Relaxed structures from a DFT study of Ga on B's site at the perfect screw dislocation in BN (F-43m)

They can include metastable forms and reference structures, such as a clean host or a free molecule. Learned potentials proposed many of the starting structures, and made any amorphous part.

The defect in the dipole's cell (B287GaN288), relaxed in r2SCAN:
576
Lattice="13.5706 -12.5353 1.2763 13.1723 12.5353 -1.2763 0 0 10.2107" pbc="T T T"
N 7.883 5.991 -0.61
B 9.375 6.498 -0.485
N 9.375 8.047 -0.467
N 10.878 3.885 -0.355
N 16.783 6.029 -0.355
B 18.263 6.558 -0.429
N 15.316 3.93 -0.272
B 12.353 4.418 -0.312
B 16.784 4.47 -0.325
N 12.348 5.98 -0.338
B 13.821 6.518 -0.312
N 13.816 8.081 -0.287
B 10.855 8.572 -0.347
B 15.285 8.62 -0.279
N 10.855 10.128 -0.263
N 13.872 1.822 -0.156
B 15.326 2.366 -0.19
N 15.269 10.187 -0.201
B 12.31 10.671 -0.177
N 12.472 -0.29 0.031
B 9.506 0.196 0.01
B 2.745 0.283 0.023
B 13.911 0.254 -0.018
B 16.909 -1.813 0.186
N 8.152 -0.383 0.247
B 7.049 0.389 0.244
N 2.708 1.851 0.169
N 11.046 -2.398 0.254
B 4.159 2.398 0.251
N 4.159 3.951 0.34
N 19.894 -2.387 0.44
N 9.573 -4.479 0.458
B 19.922 -3.928 0.497
B 8.084 -1.856 0.483
N 7.13 1.866 0.505
N 21.991 3.941 0.522
B 5.637 4.475 0.456
B 21.975 2.415 0.553
B 7.13 6.533 0.598
B 21.377 -1.916 0.726
B 6.575 -3.894 0.768
N 6.573 -2.332 0.816
N 20.471 1.877 0.801
B 8.649 2.332 0.791
N 8.64 3.893 0.761
B 19.004 4.483 0.827
N 10.122 5.969 0.839
N 19.01 6.033 0.802
N 5.088 -4.417 0.867
N 21.275 -0.485 0.868
N 17.528 3.955 0.941
B 10.129 4.41 0.861
B 11.603 6.496 0.915
B 16.039 6.544 0.943
N 11.602 8.052 0.942
B 20.29 0.379 1.015
B 17.523 2.4 1.031
N 13.102 3.903 0.997
B 14.571 4.443 0.993
N 14.566 6.006 0.965
N 16.034 8.107 0.965
B 13.071 8.593 0.999
B 3.554 -1.807 1.082
N 11.66 1.797 1.079
N 16.074 1.85 1.111
B 13.118 2.338 1.079
N 13.061 10.157 1.079
B 14.515 10.703 1.117
N 25.854 -0.298 1.236
Ga 22.84 0.244 1.213
N 10.29 -0.318 1.344
N 14.663 -0.263 1.3
N 3.501 -0.235 1.252
N 18.975 -0.209 1.302
B 11.716 0.225 1.266
B 0.55 0.252 1.289
B 4.924 0.324 1.332
B 16.1 0.283 1.252
B 14.703 -1.831 1.431
N 11.845 -10.745 1.484
B 13.312 -10.2 1.482
N 13.249 -2.372 1.47
N 17.669 -2.337 1.545
B 10.298 -1.876 1.527
N 4.907 1.879 1.524
N 13.299 -8.629 1.56
B 14.768 -8.092 1.562
N 14.761 -6.528 1.588
B 11.801 -6.026 1.637
B 16.234 -5.994 1.61
N 11.795 -4.47 1.607
N 16.224 -4.432 1.587
B 13.264 -3.935 1.551
B 17.697 -3.906 1.625
B 19.127 -1.809 1.567
B 10.328 -8.102 1.697
N 10.319 -6.55 1.714
N 8.836 -2.415 1.705
N 22.758 2.007 1.716
B 6.366 2.411 1.707
N 19.21 -6.511 1.754
B 8.828 -3.944 1.777
N 6.388 3.945 1.78
N 20.698 -4.448 1.862
B 7.885 4.439 1.949
B 21.243 4.472 1.903
N 7.884 5.993 1.942
B 7.325 -5.988 1.956
N 7.328 -4.436 1.962
B 22.201 -3.948 2.038
N 22.211 -2.408 2.102
B 19.727 2.423 2.14
N 19.752 3.96 2.062
B 9.375 6.5 2.066
B 18.263 6.559 2.125
N 9.378 8.049 2.086
B 4.338 -3.896 2.201
B 5.789 -1.792 2.249
N 9.427 1.779 2.227
N 10.878 3.885 2.197
B 12.354 4.418 2.24
B 16.784 4.471 2.229
N 12.349 5.979 2.215
N 16.784 6.03 2.198
B 13.822 6.517 2.241
B 10.862 8.564 2.211
N 4.32 -2.325 2.28
B 23.697 -1.895 2.317
N 18.267 1.885 2.315
B 10.895 2.316 2.279
N 15.316 3.93 2.281
N 13.818 8.08 2.265
B 15.287 8.62 2.273
N 10.868 10.106 2.304
N 13.873 1.822 2.398
B 15.326 2.366 2.364
N 15.271 10.187 2.351
B 12.32 10.67 2.383
N 1.307 -0.263 2.526
N 5.699 -0.204 2.531
B 13.912 0.254 2.537
B 18.26 0.326 2.506
N 23.768 -0.361 2.628
N 12.473 -0.29 2.584
N 16.848 -0.236 2.585
B 9.506 0.196 2.563
B 25.132 0.22 2.595
B 2.746 0.284 2.574
N 14.073 -10.712 2.712
B 15.528 -10.168 2.745
B 12.5 -1.855 2.723
B 16.912 -1.81 2.746
N 2.709 1.852 2.721
N 15.516 -8.604 2.828
N 14.011 -4.448 2.838
B 15.478 -3.913 2.83
N 11.047 -2.397 2.807
N 15.457 -2.348 2.752
N 8.153 -0.383 2.8
B 7.049 0.39 2.796
B 4.16 2.399 2.803
B 11.092 -10.154 2.872
N 11.092 -8.607 2.919
B 12.56 -8.095 2.87
B 16.985 -8.066 2.88
N 12.55 -6.538 2.892
N 16.982 -6.507 2.909
B 14.02 -6.009 2.865
B 11.051 -3.95 2.895
N 4.16 3.953 2.892
B 9.572 -6.02 3.039
B 18.463 -5.982 2.982
N 9.574 -4.476 3.012
N 18.457 -4.421 2.959
N 19.94 -2.332 2.998
B 8.084 -1.855 3.036
B 5.638 4.476 3.008
B 19.945 -3.899 3.052
N 7.13 1.866 3.057
B 22.023 2.399 3.077
N 21.998 3.947 3.108
B 7.131 6.535 3.149
N 8.077 -6.52 3.17
B 6.575 -3.893 3.322
B 21.46 -1.85 3.313
N 20.498 1.886 3.344
B 8.649 2.332 3.343
N 8.64 3.893 3.313
N 5.088 -4.416 3.42
N 6.573 -2.332 3.369
B 10.129 4.41 3.414
B 19.005 4.485 3.383
N 10.123 5.968 3.391
N 19.01 6.036 3.357
N 21.547 -0.367 3.523
N 13.102 3.903 3.55
N 17.528 3.957 3.496
B 14.571 4.443 3.546
N 14.567 6.005 3.518
B 11.605 6.492 3.469
B 16.04 6.544 3.496
N 11.605 8.046 3.497
N 16.035 8.107 3.518
B 3.556 -1.807 3.635
B 20.43 0.402 3.573
N 11.66 1.797 3.632
B 13.118 2.338 3.632
B 17.525 2.402 3.586
B 13.074 8.59 3.552
N 13.066 10.155 3.633
N 16.074 1.852 3.666
B 14.52 10.702 3.671
N 25.888 -0.29 3.814
N 3.502 -0.234 3.804
N 19.077 -0.201 3.847
B 11.716 0.225 3.819
B 22.908 0.193 3.841
B 16.102 0.284 3.811
N 10.29 -0.318 3.897
N 14.664 -0.262 3.856
B 0.566 0.255 3.853
B 4.925 0.324 3.884
N 11.865 -10.723 4.043
B 13.323 -10.189 4.034
N 13.25 -2.371 4.023
B 14.704 -1.83 3.986
N 13.305 -8.621 4.113
B 14.772 -8.087 4.116
N 14.765 -6.524 4.141
N 16.231 -4.426 4.139
B 13.265 -3.933 4.104
N 17.688 -2.325 4.096
B 10.298 -1.875 4.081
B 19.161 -1.792 4.123
N 4.908 1.88 4.077
B 11.802 -6.023 4.191
B 16.238 -5.989 4.163
N 11.797 -4.468 4.161
B 17.707 -3.896 4.177
N 22.8 1.798 4.181
B 10.327 -8.092 4.263
N 10.321 -6.544 4.272
N 19.212 -6.508 4.306
B 8.828 -3.943 4.332
N 8.837 -2.414 4.258
B 6.366 2.411 4.259
N 6.388 3.946 4.332
N 20.702 -4.443 4.414
B 21.253 4.464 4.45
B 7.326 -5.985 4.514
N 7.328 -4.434 4.517
B 7.884 4.439 4.5
N 7.884 5.993 4.494
B 22.201 -3.95 4.591
N 19.755 3.957 4.614
B 9.376 6.498 4.618
N 9.378 8.046 4.636
N 22.212 -2.415 4.655
B 19.737 2.419 4.686
N 10.878 3.884 4.749
B 18.263 6.559 4.679
B 4.338 -3.895 4.755
N 4.321 -2.325 4.833
B 23.68 -1.888 4.848
B 5.789 -1.792 4.802
N 9.427 1.779 4.779
B 10.895 2.316 4.832
N 15.316 3.931 4.835
B 12.354 4.416 4.793
B 16.784 4.471 4.783
N 12.349 5.976 4.767
N 16.784 6.03 4.752
B 13.823 6.516 4.794
N 13.819 8.078 4.818
B 10.858 8.567 4.755
B 15.288 8.619 4.826
N 10.859 10.123 4.838
N 18.276 1.882 4.864
B 15.327 2.367 4.918
N 15.273 10.186 4.904
B 12.315 10.671 4.927
N 13.873 1.823 4.951
N 1.317 -0.263 5.083
N 12.473 -0.289 5.138
N 23.674 -0.318 5.053
N 5.7 -0.204 5.084
N 16.869 -0.234 5.129
B 9.506 0.196 5.116
B 25.105 0.226 5.12
B 2.751 0.284 5.129
B 13.912 0.255 5.09
B 18.296 0.325 5.05
N 14.081 -10.708 5.265
B 15.532 -10.166 5.298
N 15.463 -2.346 5.303
B 12.501 -1.854 5.277
B 16.923 -1.807 5.296
B 7.049 0.39 5.348
N 2.712 1.852 5.274
B 11.097 -10.207 5.397
N 15.519 -8.602 5.381
B 12.555 -8.107 5.423
B 16.986 -8.064 5.433
N 12.546 -6.545 5.445
B 14.02 -6.011 5.418
N 14.012 -4.448 5.391
B 11.051 -3.95 5.449
B 15.482 -3.912 5.382
N 11.047 -2.396 5.36
N 8.153 -0.383 5.353
B 4.161 2.399 5.356
N 4.16 3.953 5.445
N 11.079 -8.635 5.471
N 16.984 -6.506 5.461
B 18.463 -5.981 5.534
N 18.459 -4.42 5.512
B 9.572 -6.02 5.595
N 9.574 -4.476 5.567
B 19.947 -3.901 5.606
N 19.944 -2.336 5.554
B 8.084 -1.855 5.59
N 7.13 1.866 5.61
B 22.024 2.338 5.605
N 22.009 3.905 5.636
B 5.638 4.475 5.561
N 8.077 -6.521 5.727
B 7.13 6.532 5.701
B 6.575 -3.893 5.876
N 6.573 -2.331 5.923
B 21.456 -1.859 5.872
N 20.5 1.87 5.891
B 8.649 2.332 5.895
N 8.64 3.892 5.865
B 19.008 4.48 5.933
N 10.122 5.966 5.942
N 19.01 6.033 5.909
N 5.088 -4.416 5.974
N 17.529 3.954 6.048
B 10.128 4.409 5.966
B 11.604 6.492 6.019
B 16.039 6.544 6.049
N 11.604 8.046 6.042
N 21.526 -0.384 6.094
B 20.422 0.388 6.133
B 17.53 2.398 6.136
N 13.102 3.903 6.103
B 14.57 4.443 6.099
N 14.566 6.005 6.071
N 16.034 8.107 6.071
B 13.073 8.589 6.102
B 3.557 -1.807 6.188
N 11.66 1.798 6.184
N 16.078 1.851 6.217
B 13.117 2.338 6.185
N 13.064 10.153 6.179
B 14.519 10.701 6.221
N 25.864 -0.294 6.345
B 22.888 0.188 6.347
N 10.289 -0.318 6.449
N 14.67 -0.262 6.405
N 3.506 -0.235 6.357
N 19.071 -0.207 6.405
B 11.715 0.225 6.372
B 0.559 0.253 6.396
B 4.927 0.324 6.437
B 16.112 0.284 6.359
B 14.707 -1.83 6.537
N 11.867 -10.734 6.589
B 13.323 -10.193 6.585
N 13.251 -2.372 6.575
N 17.688 -2.328 6.649
B 10.298 -1.876 6.633
N 4.908 1.879 6.63
N 13.303 -8.626 6.665
B 14.771 -8.089 6.668
N 14.764 -6.526 6.694
B 11.8 -6.03 6.743
B 16.237 -5.991 6.715
N 11.795 -4.471 6.713
N 16.23 -4.428 6.691
B 13.265 -3.935 6.656
B 17.707 -3.898 6.729
B 19.16 -1.798 6.679
N 22.801 1.779 6.718
B 10.326 -8.116 6.807
N 10.319 -6.556 6.822
N 8.836 -2.415 6.811
B 6.366 2.411 6.812
N 19.211 -6.51 6.858
B 8.827 -3.944 6.885
N 6.387 3.944 6.885
N 20.701 -4.449 6.966
B 21.255 4.443 6.995
N 7.883 5.989 7.046
B 7.328 -5.99 7.065
N 7.328 -4.436 7.07
B 22.201 -3.958 7.142
B 7.884 4.437 7.053
N 22.211 -2.427 7.203
B 19.739 2.41 7.238
N 19.757 3.948 7.163
B 9.374 6.494 7.17
B 18.263 6.558 7.23
N 9.375 8.038 7.187
B 4.338 -3.895 7.308
N 9.427 1.779 7.332
N 10.878 3.885 7.303
B 12.353 4.418 7.346
B 16.784 4.47 7.333
N 12.348 5.979 7.32
N 16.783 6.029 7.304
B 13.821 6.517 7.346
B 10.859 8.559 7.3
N 4.321 -2.325 7.387
B 23.679 -1.897 7.38
B 5.789 -1.791 7.355
N 18.278 1.878 7.416
B 10.894 2.316 7.384
N 15.316 3.93 7.386
N 13.816 8.08 7.37
B 15.286 8.62 7.379
N 10.861 10.099 7.372
N 23.678 -0.333 7.542
N 13.872 1.822 7.502
B 15.326 2.366 7.468
N 15.27 10.186 7.457
B 12.317 10.664 7.472
N 1.315 -0.265 7.628
N 5.699 -0.204 7.638
B 13.912 0.254 7.64
B 18.295 0.321 7.605
N 12.472 -0.29 7.688
N 16.868 -0.237 7.682
B 9.506 0.196 7.668
B 25.106 0.217 7.65
B 2.75 0.283 7.679
N 14.079 -10.712 7.816
B 12.5 -1.856 7.828
B 16.919 -1.81 7.847
N 2.709 1.851 7.827
B 11.095 -10.218 7.941
B 15.531 -10.168 7.851
N 15.517 -8.604 7.933
N 14.01 -4.451 7.943
B 15.479 -3.914 7.934
N 11.046 -2.398 7.912
N 15.46 -2.348 7.855
N 8.153 -0.383 7.905
B 7.049 0.389 7.902
B 4.159 2.397 7.909
N 11.077 -8.645 8.022
B 12.551 -8.113 7.975
B 16.984 -8.066 7.986
N 12.544 -6.549 7.997
N 16.982 -6.509 8.014
B 14.017 -6.014 7.97
B 11.05 -3.953 8.001
N 4.158 3.951 7.997
B 9.572 -6.029 8.144
B 18.461 -5.984 8.087
N 9.573 -4.48 8.118
N 18.456 -4.424 8.064
N 19.939 -2.342 8.105
B 8.084 -1.855 8.142
B 5.636 4.473 8.113
B 19.943 -3.907 8.158
N 7.13 1.866 8.163
B 22.019 2.329 8.169
N 22.008 3.897 8.187
N 8.08 -6.535 8.273
B 7.127 6.527 8.253
B 6.574 -3.894 8.427
B 21.454 -1.87 8.414
B 8.649 2.332 8.448
N 8.64 3.892 8.419
N 5.088 -4.417 8.526
N 6.572 -2.332 8.475
N 20.501 1.861 8.45
B 10.128 4.41 8.52
B 19.005 4.48 8.482
N 10.122 5.968 8.497
N 19.01 6.032 8.459
N 21.538 -0.394 8.62
N 17.527 3.953 8.598
N 14.565 6.006 8.623
B 11.602 6.496 8.574
B 16.039 6.544 8.601
N 11.6 8.052 8.599
N 16.034 8.107 8.623
B 3.555 -1.807 8.74
B 20.43 0.376 8.693
N 11.66 1.797 8.737
B 13.117 2.338 8.737
B 17.525 2.398 8.686
N 13.102 3.904 8.655
B 14.57 4.443 8.651
B 13.07 8.592 8.656
N 13.059 10.155 8.734
B 22.906 0.153 8.836
N 16.073 1.85 8.767
B 14.515 10.702 8.775
N 25.882 -0.299 8.878
N 3.502 -0.235 8.91
B 11.715 0.225 8.923
B 0.563 0.25 8.939
B 16.102 0.281 8.908
N 10.289 -0.318 9.001
N 14.663 -0.264 8.955
N 19.072 -0.214 8.965
B 4.924 0.324 8.99
N 11.864 -10.742 9.136
B 13.319 -10.198 9.136
N 13.249 -2.374 9.127
B 14.702 -1.832 9.087
N 13.3 -8.63 9.218
B 14.768 -8.092 9.22
N 14.761 -6.529 9.246
N 16.226 -4.431 9.243
B 13.263 -3.937 9.208
N 17.679 -2.333 9.199
B 10.298 -1.877 9.185
B 19.149 -1.812 9.232
N 4.907 1.879 9.183
B 11.798 -6.032 9.295
B 16.234 -5.994 9.268
N 11.794 -4.473 9.265
B 17.7 -3.905 9.281
N 22.809 1.766 9.277
B 10.325 -8.121 9.357
N 10.318 -6.56 9.374
N 19.208 -6.515 9.411
B 8.827 -3.945 9.435
N 8.836 -2.415 9.363
B 6.366 2.411 9.365
N 6.387 3.944 9.438
N 20.693 -4.459 9.518
B 21.244 4.462 9.54
B 7.326 -5.991 9.612
N 7.328 -4.437 9.619
B 7.884 4.438 9.607
B 22.194 -3.966 9.692
N 22.194 -2.442 9.748
N 19.752 3.953 9.713
B 19.727 2.415 9.789
B 4.337 -3.896 9.859
N 4.32 -2.326 9.939
B 23.686 -1.923 9.908
B 5.789 -1.792 9.907
N 9.427 1.779 9.885
B 10.895 2.316 9.937
N 23.744 -0.415 9.965
N 18.266 1.879 9.965
N 1.307 -0.265 10.183
N 5.699 -0.204 10.19
N 16.846 -0.239 10.225
B 25.118 0.195 10.179
B 18.264 0.318 10.152
N 14.074 -10.714 10.369
B 15.528 -10.169 10.404
N 15.455 -2.351 10.407
B 12.5 -1.856 10.38
B 11.09 -10.222 10.495
N 15.514 -8.606 10.486
B 12.55 -8.114 10.528
B 16.982 -8.069 10.538
N 12.543 -6.549 10.55
B 14.016 -6.015 10.523
N 14.009 -4.452 10.496
B 15.476 -3.917 10.487
N 11.074 -8.645 10.575
N 16.978 -6.513 10.566
B 18.455 -5.991 10.639
N 18.444 -4.439 10.617
B 11.05 -3.952 10.552
B 9.571 -6.025 10.693
N 8.077 -6.526 10.82
